Simulation summary

With r2SCAN+rVV10, we obtain for the reaction O-H* + MnCp2 → O-Mn(C5H5)* + CpH (first ligand exchange) on α-cristobalite SiO<sub>2</sub>(101) with 4.9 Q3 silanols (single Si-OH) per nm² (surface supercell of 1.63 nm²) (remark: not checked against measurements) an E<sub>ads</sub> before reaction (negative = bound) of -1.10 eV, an energy of the separated products relative to the separated reactants of -0.36 eV, an E(separated products, best site found) − E(separated reactants) of -0.57 eV, a ΔE<sub>rxn</sub> from the separated reactants to the adsorbed products, prior to desorption of -1.04 eV and an E<sub>des</sub> of the gaseous product of 0.68 eV.